DFT results

Compound & Theory & Remark & Energy barrier for the surface reaction from the adsorbed initial state [eV] \\
\hline
dissociation of adsorbed cyclo[CH(O)CHCHCHCH] into adsorbed Cp and O on Mo(321) & rev-vdW-DF2 & this method missed its lab check & 0.25 \\